When an ordered monolayer of C6H6O (R-OH → RO* + H*, R = phenyl, H* on a surface anion) on bare (001)-oriented monoclinic WO3 surface (molecules packed at 1.84 per nm², 1 to a cell) is calculated with rev-vdW-DF2 (remark: protons moved, so the layer isn't quite the equation's product), the ⟨N_bonds⟩ (molecule–surface) is 1 per molecule and the O–W adsorption bond length (O of the molecule, W of the surface) is 2.34 Å.

We ran rev-vdW-DF2 on an ordered monolayer of the phosphonic acid C7H9O3P (R-PO(OH)2 → RPO3H* + H*, R = benzyl, H* on a surface anion) on bare AlN(10-10) (3.24 molecules per nm², 1 per cell) (remark: protons moved, so the layer isn't quite the equation's product) and found that its ⟨N_bonds⟩ (molecule–surface) is 2 per molecule and its average O–Al bond length (molecule–surface) is 1.76 Å.

We ran rev-vdW-DF2 on an ordered monolayer of the carboxylic acid C7HF5O2 (R-COOH → RCOO* + H*, R = pentafluorophenyl, H* on a surface anion) on pristine α-Al2O3(0001) (molecules packed at 2.04 per nm², 2 to a cell) (remark: a surface atom has sunk, which raises the work function, and another form may be as low) and found that its ⟨N_bonds⟩ (molecule–surface) is 2 per molecule, its average O–Al bond length (molecule–surface) is 1.86 Å and its F–Al adsorption bond length (F of the molecule, Al of the surface) is 2.04 Å.

We ran rev-vdW-DF2 on an ordered monolayer of the amine C6H7N (R-NH2 → RNH2*, R = phenyl) on bare Cu(110) surface (molecules packed at 3.19 per nm², 2 to a cell) and found that its ⟨N_bonds⟩ (molecule–surface) is 1 per molecule and its average N–Cu bond length (molecule–surface) is 2.12 Å.

We ran rev-vdW-DF2 on an ordered monolayer of the phosphonic acid C2H7O3P (R-PO(OH)2 → RPO3H* + ½ H2, R = ethyl) on bare Ir(111) surface (molecules packed at 4.49 per nm², 2 to a cell) and found that its ⟨N_bonds⟩ (molecule–surface) is 2 per molecule and its average O–Ir bond length (molecule–surface) is 2.16 Å.